Relaxed structures from a DFT study of these cases:
- the Σ11 (113)[1-10] symmetric tilt grain boundary in fluorite NiSi2; pulled along its normal at 0 K with the lateral lattice held, 42-site bicrystal 3.8 Å across at its narrowest with boundaries 12 Å apart
- a perfect crystal of fluorite NiSi2; pulled normal to (113) at 0 K with the lateral lattice held and no shear, in its smallest cell

They can include metastable forms, forms that only their symmetry keeps from distorting, and reference structures, such as a clean host or a free molecule. Many lattices were held, and may come from another functional. Learned potentials proposed many of the starting structures, and made any amorphous part.

A periodic cell (14 Ni and 28 Si atoms), relaxed in RPBE with the lattice held, which leaves a tensile stress of 13.3 GPa along z:
42
Lattice="3.8718 0 0 1.9359 6.4206 0 0 0 25.8901" pbc="T T T"
Ni 1.787 0.639 -0.001
Si 1.437 3.116 -0.002
Si 3.369 4.647 0.006
Si 3.774 0.055 1.519
Ni 1.981 4.132 2.145
Si 1.878 1.711 2.282
Si 3.891 3.585 3.453
Ni 3.846 1.176 3.714
Si 1.938 5.245 4.257
Si 1.92 0.609 5.093
Ni 3.881 4.697 5.688
Si 3.853 2.309 5.893
Si 1.945 4.108 7.049
Ni 1.917 1.719 7.254
Si 3.878 5.808 7.849
Si 3.86 1.172 8.685
Ni 1.953 5.241 9.228
Si 1.907 2.832 9.489
Si 3.92 4.706 10.661
Ni 3.818 2.285 10.797
Si 2.024 6.363 11.424
Si 2.43 1.768 12.948
Si 4.362 3.301 12.943
Ni 4.011 5.777 12.944
Si 2.026 6.362 14.462
Ni 3.819 2.285 15.09
Si 3.922 4.706 15.226
Si 1.909 2.831 16.399
Ni 1.955 5.24 16.659
Si 3.861 1.171 17.202
Si 3.88 5.807 18.037
Ni 1.919 1.719 18.633
Si 1.947 4.107 18.838
Si 3.855 2.308 19.994
Ni 3.884 4.697 20.199
Si 1.923 0.609 20.795
Si 1.941 5.244 21.63
Ni 3.848 1.175 22.172
Si 3.893 3.584 22.433
Si 1.88 1.709 23.606
Ni 1.982 4.13 23.742
Si 3.776 0.053 24.369

A periodic cell (14 Ni and 28 Si atoms), relaxed in RPBE with the lattice held, which leaves a tensile stress of 15.8 GPa along z:
42
Lattice="3.8718 0 0 1.9359 6.4206 0 0 0 26.6026" pbc="T T T"
Ni 1.75 0.655 -0.001
Si 3.398 4.662 0.005
Si 3.78 0.074 1.608
Ni 1.963 4.136 2.217
Si 1.874 1.708 2.339
Si 3.879 3.596 3.571
Ni 3.851 1.182 3.843
Si 1.931 5.239 4.364
Si 1.923 0.628 5.262
Ni 3.873 4.7 5.831
Si 3.855 2.303 6.052
Si 1.938 4.119 7.245
Ni 1.921 1.721 7.465
Si 3.87 5.794 8.034
Si 3.863 1.183 8.933
Ni 1.943 5.24 9.453
Si 1.914 2.825 9.725
Si 3.92 4.714 10.958
Ni 3.83 2.285 11.08
Si 2.013 6.347 11.688
Si 2.396 1.758 13.298
Si 4.319 3.288 13.299
Ni 4.044 5.765 13.298
Si 2.013 6.347 14.909
Ni 3.831 2.285 15.517
Si 3.92 4.713 15.639
Si 1.915 2.824 16.872
Ni 1.943 5.238 17.144
Si 3.864 1.181 17.665
Si 3.871 5.792 18.563
Ni 1.922 1.72 19.133
Si 1.94 4.117 19.352
Si 3.856 2.301 20.546
Ni 3.874 4.698 20.766
Si 1.925 0.626 21.335
Si 1.932 5.237 22.234
Ni 3.852 1.18 22.754
Si 3.88 3.594 23.026
Si 1.875 1.705 24.26
Ni 1.964 4.134 24.381
Si 3.782 0.072 24.99
Si 1.475 3.132 26.6

A periodic cell (14 Ni and 28 Si atoms), relaxed in RPBE with the lattice held, which leaves a tensile stress of 16.1 GPa along z:
42
Lattice="3.8718 0 0 1.9359 6.4206 0 0 0 26.9589" pbc="T T T"
Si 1.934 3.237 0.044
Si 3.87 0.036 1.691
Si 1.934 1.637 2.401
Ni 1.933 4.074 2.387
Si 3.869 3.547 3.697
Ni 3.873 1.133 3.994
Si 1.932 5.191 4.519
Si 1.937 0.576 5.379
Ni 3.869 4.654 5.984
Si 3.869 2.253 6.189
Si 1.935 4.054 7.357
Ni 1.934 1.653 7.619
Si 3.867 5.716 8.198
Si 3.871 1.08 9.025
Ni 1.932 5.155 9.631
Si 1.932 2.749 9.878
Si 3.868 4.588 11.086
Ni 3.869 2.145 11.201
Si 1.928 6.224 11.899
Si 1.932 1.665 12.713
Ni 3.861 5.705 13.369
Si 3.864 3.182 13.523
Si 1.934 6.383 15.175
Ni 3.87 2.346 15.867
Si 3.869 4.782 15.879
Si 1.934 2.872 17.179
Ni 1.931 5.286 17.477
Si 3.87 1.228 17.999
Si 3.867 5.843 18.861
Ni 1.933 1.764 19.465
Si 1.933 4.166 19.67
Si 3.867 2.364 20.839
Ni 3.869 4.766 21.1
Si 1.934 0.703 21.678
Si 1.931 5.338 22.507
Ni 3.869 1.264 23.111
Si 3.869 3.67 23.359
Si 1.932 1.831 24.568
Ni 1.931 4.274 24.683
Si 3.871 0.196 25.38
Si 3.867 4.754 26.195
Ni 1.934 0.713 26.853

A periodic cell (14 Ni and 28 Si atoms), relaxed in RPBE with the lattice held, which leaves a tensile stress of 16.2 GPa along z:
42
Lattice="3.8718 0 0 1.9359 6.4206 0 0 0 27.1371" pbc="T T T"
Si 1.936 3.235 0.027
Si 3.86 0.03 1.776
Si 1.926 1.62 2.436
Ni 1.926 4.055 2.419
Si 3.862 3.538 3.744
Ni 3.863 1.127 4.073
Si 1.927 5.18 4.556
Si 1.929 0.575 5.451
Ni 3.864 4.649 6.028
Si 3.863 2.25 6.255
Si 1.93 4.056 7.408
Ni 1.929 1.656 7.689
Si 3.863 5.716 8.243
Si 3.866 1.085 9.092
Ni 1.929 5.158 9.679
Si 1.93 2.755 9.945
Si 3.865 4.592 11.137
Ni 3.867 2.155 11.264
Si 1.926 6.232 11.948
Si 1.93 1.674 12.777
Ni 3.859 5.704 13.395
Si 3.862 3.191 13.598
Si 1.936 6.396 15.337
Ni 3.87 2.37 15.987
Si 3.871 4.806 16
Si 1.935 2.888 17.311
Ni 1.934 5.299 17.638
Si 3.87 1.246 18.124
Si 3.869 5.852 19.014
Ni 1.933 1.777 19.595
Si 1.934 4.176 19.821
Si 3.867 2.371 20.973
Ni 3.869 4.771 21.254
Si 1.935 0.711 21.81
Si 1.932 5.342 22.657
Ni 3.869 1.269 23.244
Si 3.869 3.672 23.51
Si 1.933 1.836 24.7
Ni 1.931 4.272 24.827
Si 3.872 0.194 25.511
Si 3.868 4.753 26.341
Ni 1.939 0.723 26.954

A periodic cell (1 Ni and 2 Si atoms), relaxed in r2SCAN with the lattice held, which leaves a tensile stress of 0.1 GPa along z:
3
Lattice="-1.9035 0.5739 3.2466 1.9035 0.5739 3.2466 0 3.4436 1.6233" pbc="T T T"
Ni 0 0 0
Si 0 1.148 2.03
Si 0 3.443 6.086

A periodic cell (1 Ni and 2 Si atoms), relaxed in r2SCAN with the lattice held, which leaves a tensile stress of 6.5 GPa along z:
3
Lattice="-1.9035 0.5739 3.344 1.9035 0.5739 3.344 0 3.4436 1.672" pbc="T T T"
Ni 0 0 0
Si 0 1.137 2.082
Si 0 3.455 6.278

A periodic cell (1 Ni and 2 Si atoms), relaxed in r2SCAN with the lattice held, which leaves a tensile stress of 11.7 GPa along z:
3
Lattice="-1.9035 0.5739 3.4414 1.9035 0.5739 3.4414 0 3.4436 1.7207" pbc="T T T"
Ni 0 0 0
Si 0 1.126 2.132
Si 0 3.466 6.472

A periodic cell (1 Ni and 2 Si atoms), relaxed in r2SCAN with the lattice held, which leaves a tensile stress of 16.0 GPa along z:
3
Lattice="-1.9035 0.5739 3.5388 1.9035 0.5739 3.5388 0 3.4436 1.7694" pbc="T T T"
Ni 0 0 0
Si 0 1.116 2.182
Si 0 3.475 6.665

A periodic cell (1 Ni and 2 Si atoms), relaxed in r2SCAN with the lattice held, which leaves a tensile stress of 19.3 GPa along z:
3
Lattice="-1.9035 0.5739 3.6362 1.9035 0.5739 3.6362 0 3.4436 1.8181" pbc="T T T"
Ni 0 0 0
Si 0 1.107 2.231
Si 0 3.484 6.86

A periodic cell (1 Ni and 2 Si atoms), relaxed in r2SCAN with the lattice held, which leaves a tensile stress of 22.0 GPa along z:
3
Lattice="-1.9035 0.5739 3.7336 1.9035 0.5739 3.7336 0 3.4436 1.8668" pbc="T T T"
Ni 0 0 0
Si 0 1.098 2.278
Si 0 3.493 7.056

A periodic cell (1 Ni and 2 Si atoms), relaxed in r2SCAN with the lattice held, which leaves a tensile stress of 24.2 GPa along z:
3
Lattice="-1.9035 0.5739 3.831 1.9035 0.5739 3.831 0 3.4436 1.9155" pbc="T T T"
Ni 0 0 0
Si 0 1.089 2.322
Si 0 3.503 7.256

A periodic cell (1 Ni and 2 Si atoms), relaxed in r2SCAN with the lattice held, which leaves a tensile stress of 25.2 GPa along z:
3
Lattice="-1.9035 0.5739 3.9284 1.9035 0.5739 3.9284 0 3.4436 1.9642" pbc="T T T"
Ni 0 0 0
Si 0 1.077 2.317
Si 0 3.514 7.504

A periodic cell (1 Ni and 2 Si atoms), relaxed in r2SCAN with the lattice held, which leaves a tensile stress of 25.5 GPa along z:
3
Lattice="-1.9035 0.5739 4.0258 1.9035 0.5739 4.0258 0 3.4436 2.0129" pbc="T T T"
Ni 0 0 0
Si 0 1.07 2.294
Si 0 3.522 7.771

A periodic cell (1 Ni and 2 Si atoms), relaxed in r2SCAN with the lattice held, which leaves a tensile stress of 24.8 GPa along z:
3
Lattice="-1.9035 0.5739 4.1232 1.9035 0.5739 4.1232 0 3.4436 2.0616" pbc="T T T"
Ni 0 0 0
Si 0 1.065 2.265
Si 0 3.527 8.043

A periodic cell (1 Ni and 2 Si atoms), relaxed in r2SCAN with the lattice held, which leaves a tensile stress of 23.5 GPa along z:
3
Lattice="-1.9035 0.5739 4.2206 1.9035 0.5739 4.2206 0 3.4436 2.1103" pbc="T T T"
Ni 0 0 0
Si 0 1.061 2.248
Si 0 3.53 8.303

A periodic cell (1 Ni and 2 Si atoms), relaxed in r2SCAN with the lattice held, which leaves a tensile stress of 21.8 GPa along z:
3
Lattice="-1.9035 0.5739 4.318 1.9035 0.5739 4.318 0 3.4436 2.159" pbc="T T T"
Ni 0 0 0
Si 0 1.058 2.236
Si 0 3.533 8.559

A periodic cell (1 Ni and 2 Si atoms), relaxed in r2SCAN with the lattice held, which leaves a tensile stress of 25.2 GPa along z:
3
Lattice="-1.9035 0.5739 4.0745 1.9035 0.5739 4.0745 0 3.4436 2.0373" pbc="T T T"
Ni 0 0 0
Si 0 1.067 2.276
Si 0 3.524 7.911

A periodic cell (1 Ni and 2 Si atoms), relaxed in r2SCAN with the lattice held, which leaves a tensile stress of 25.4 GPa along z:
3
Lattice="-1.9035 0.5739 4.0502 1.9035 0.5739 4.0502 0 3.4436 2.0251" pbc="T T T"
Ni 0 0 0
Si 0 1.068 2.285
Si 0 3.524 7.841

A periodic cell (1 Ni and 2 Si atoms), relaxed in PBEsol with the lattice held, which leaves a compressive stress of 0.0 GPa along z:
3
Lattice="-1.9062 0.5747 3.2512 1.9062 0.5747 3.2512 0 3.4484 1.6256" pbc="T T T"
Ni 0 0 0
Si 0 1.15 2.033
Si 0 3.448 6.095

A periodic cell (1 Ni and 2 Si atoms), relaxed in PBEsol with the lattice held, which leaves a tensile stress of 6.2 GPa along z:
3
Lattice="-1.9062 0.5747 3.3487 1.9062 0.5747 3.3487 0 3.4484 1.6744" pbc="T T T"
Ni 0 0 0
Si 0 1.138 2.084
Si 0 3.459 6.288

A periodic cell (1 Ni and 2 Si atoms), relaxed in PBEsol with the lattice held, which leaves a tensile stress of 11.4 GPa along z:
3
Lattice="-1.9062 0.5747 3.4463 1.9062 0.5747 3.4463 0 3.4484 1.7231" pbc="T T T"
Ni 0 0 0
Si 0 1.128 2.135
Si 0 3.47 6.481

A periodic cell (1 Ni and 2 Si atoms), relaxed in PBEsol with the lattice held, which leaves a tensile stress of 15.6 GPa along z:
3
Lattice="-1.9062 0.5747 3.5438 1.9062 0.5747 3.5438 0 3.4484 1.7719" pbc="T T T"
Ni 0 0 0
Si 0 1.118 2.186
Si 0 3.479 6.673

A periodic cell (1 Ni and 2 Si atoms), relaxed in PBEsol with the lattice held, which leaves a tensile stress of 18.9 GPa along z:
3
Lattice="-1.9062 0.5747 3.6413 1.9062 0.5747 3.6413 0 3.4484 1.8207" pbc="T T T"
Ni 0 0 0
Si 0 1.109 2.24
Si 0 3.488 6.864

A periodic cell (1 Ni and 2 Si atoms), relaxed in PBEsol with the lattice held, which leaves a tensile stress of 21.7 GPa along z:
3
Lattice="-1.9062 0.5747 3.7389 1.9062 0.5747 3.7389 0 3.4484 1.8694" pbc="T T T"
Ni 0 0 0
Si 0 1.101 2.291
Si 0 3.497 7.057

A periodic cell (1 Ni and 2 Si atoms), relaxed in PBEsol with the lattice held, which leaves a tensile stress of 24.0 GPa along z:
3
Lattice="-1.9062 0.5747 3.8364 1.9062 0.5747 3.8364 0 3.4484 1.9182" pbc="T T T"
Ni 0 0 0
Si 0 1.095 2.35
Si 0 3.503 7.241

A periodic cell (1 Ni and 2 Si atoms), relaxed in PBEsol with the lattice held, which leaves a tensile stress of 25.6 GPa along z:
3
Lattice="-1.9062 0.5747 3.9339 1.9062 0.5747 3.9339 0 3.4484 1.967" pbc="T T T"
Ni 0 0 0
Si 0 1.09 2.41
Si 0 3.507 7.424

A periodic cell (1 Ni and 2 Si atoms), relaxed in PBEsol with the lattice held, which leaves a tensile stress of 25.3 GPa along z:
3
Lattice="-1.9062 0.5747 4.0315 1.9062 0.5747 4.0315 0 3.4484 2.0157" pbc="T T T"
Ni 0 0 0
Si 0 1.097 2.557
Si 0 3.5 7.522

A periodic cell (1 Ni and 2 Si atoms), relaxed in PBEsol with the lattice held, which leaves a tensile stress of 22.9 GPa along z:
3
Lattice="-1.9062 0.5747 4.129 1.9062 0.5747 4.129 0 3.4484 2.0645" pbc="T T T"
Ni 0 0 0
Si 0 1.112 2.714
Si 0 3.486 7.609

A periodic cell (1 Ni and 2 Si atoms), relaxed in PBEsol with the lattice held, which leaves a tensile stress of 20.7 GPa along z:
3
Lattice="-1.9062 0.5747 4.2265 1.9062 0.5747 4.2265 0 3.4484 2.1133" pbc="T T T"
Ni 0 0 0
Si 0 1.128 2.846
Si 0 3.47 7.721

A periodic cell (1 Ni and 2 Si atoms), relaxed in PBEsol with the lattice held, which leaves a tensile stress of 26.2 GPa along z:
3
Lattice="-1.9062 0.5747 3.9827 1.9062 0.5747 3.9827 0 3.4484 1.9914" pbc="T T T"
Ni 0 0 0
Si 0 1.088 2.442
Si 0 3.51 7.515

A periodic cell (1 Ni and 2 Si atoms), relaxed in PBEsol with the lattice held, which leaves a tensile stress of 25.8 GPa along z:
3
Lattice="-1.9062 0.5747 4.0071 1.9062 0.5747 4.0071 0 3.4484 2.0035" pbc="T T T"
Ni 0 0 0
Si 0 1.092 2.504
Si 0 3.505 7.513

A periodic cell (1 Ni and 2 Si atoms), relaxed in RPBE with the lattice held, which leaves a compressive stress of 0.0 GPa along z:
3
Lattice="-1.9359 0.5837 3.3019 1.9359 0.5837 3.3019 0 3.5021 1.6509" pbc="T T T"
Ni 0 0 0
Si 0 1.168 2.064
Si 0 3.502 6.19

A periodic cell (1 Ni and 2 Si atoms), relaxed in RPBE with the lattice held, which leaves a tensile stress of 5.4 GPa along z:
3
Lattice="-1.9359 0.5837 3.4009 1.9359 0.5837 3.4009 0 3.5021 1.7005" pbc="T T T"
Ni 0 0 0
Si 0 1.156 2.115
Si 0 3.514 6.387

A periodic cell (1 Ni and 2 Si atoms), relaxed in RPBE with the lattice held, which leaves a tensile stress of 9.8 GPa along z:
3
Lattice="-1.9359 0.5837 3.5 1.9359 0.5837 3.5 0 3.5021 1.75" pbc="T T T"
Ni 0 0 0
Si 0 1.144 2.166
Si 0 3.525 6.584

A periodic cell (1 Ni and 2 Si atoms), relaxed in RPBE with the lattice held, which leaves a tensile stress of 13.3 GPa along z:
3
Lattice="-1.9359 0.5837 3.599 1.9359 0.5837 3.599 0 3.5021 1.7995" pbc="T T T"
Ni 0 0 0
Si 0 1.134 2.216
Si 0 3.536 6.782

A periodic cell (1 Ni and 2 Si atoms), relaxed in RPBE with the lattice held, which leaves a tensile stress of 16.0 GPa along z:
3
Lattice="-1.9359 0.5837 3.6981 1.9359 0.5837 3.6981 0 3.5021 1.849" pbc="T T T"
Ni 0 0 0
Si 0 1.122 2.264
Si 0 3.547 6.982

A periodic cell (1 Ni and 2 Si atoms), relaxed in RPBE with the lattice held, which leaves a tensile stress of 18.2 GPa along z:
3
Lattice="-1.9359 0.5837 3.7971 1.9359 0.5837 3.7971 0 3.5021 1.8986" pbc="T T T"
Ni 0 0 0
Si 0 1.11 2.307
Si 0 3.559 7.186

A periodic cell (1 Ni and 2 Si atoms), relaxed in RPBE with the lattice held, which leaves a tensile stress of 19.9 GPa along z:
3
Lattice="-1.9359 0.5837 3.8962 1.9359 0.5837 3.8962 0 3.5021 1.9481" pbc="T T T"
Ni 0 0 0
Si 0 1.099 2.332
Si 0 3.571 7.409

A periodic cell (1 Ni and 2 Si atoms), relaxed in RPBE with the lattice held, which leaves a tensile stress of 20.8 GPa along z:
3
Lattice="-1.9359 0.5837 3.9952 1.9359 0.5837 3.9952 0 3.5021 1.9976" pbc="T T T"
Ni 0 0 0
Si 0 1.09 2.335
Si 0 3.58 7.653

A periodic cell (1 Ni and 2 Si atoms), relaxed in RPBE with the lattice held, which leaves a tensile stress of 21.0 GPa along z:
3
Lattice="-1.9359 0.5837 4.0943 1.9359 0.5837 4.0943 0 3.5021 2.0471" pbc="T T T"
Ni 0 0 0
Si 0 1.084 2.315
Si 0 3.586 7.921

A periodic cell (1 Ni and 2 Si atoms), relaxed in RPBE with the lattice held, which leaves a tensile stress of 20.4 GPa along z:
3
Lattice="-1.9359 0.5837 4.1934 1.9359 0.5837 4.1934 0 3.5021 2.0967" pbc="T T T"
Ni 0 0 0
Si 0 1.08 2.293
Si 0 3.589 8.19

A periodic cell (1 Ni and 2 Si atoms), relaxed in RPBE with the lattice held, which leaves a tensile stress of 19.2 GPa along z:
3
Lattice="-1.9359 0.5837 4.2924 1.9359 0.5837 4.2924 0 3.5021 2.1462" pbc="T T T"
Ni 0 0 0
Si 0 1.077 2.277
Si 0 3.592 8.454

A periodic cell (1 Ni and 2 Si atoms), relaxed in RPBE with the lattice held, which leaves a tensile stress of 17.8 GPa along z:
3
Lattice="-1.9359 0.5837 4.3915 1.9359 0.5837 4.3915 0 3.5021 2.1957" pbc="T T T"
Ni 0 0 0
Si 0 1.074 2.266
Si 0 3.595 8.713

A periodic cell (1 Ni and 2 Si atoms), relaxed in RPBE with the lattice held, which leaves a tensile stress of 20.8 GPa along z:
3
Lattice="-1.9359 0.5837 4.1438 1.9359 0.5837 4.1438 0 3.5021 2.0719" pbc="T T T"
Ni 0 0 0
Si 0 1.082 2.304
Si 0 3.588 8.056

A periodic cell (1 Ni and 2 Si atoms), relaxed in RPBE with the lattice held, which leaves a tensile stress of 20.9 GPa along z:
3
Lattice="-1.9359 0.5837 4.1191 1.9359 0.5837 4.1191 0 3.5021 2.0595" pbc="T T T"
Ni 0 0 0
Si 0 1.082 2.307
Si 0 3.587 7.991
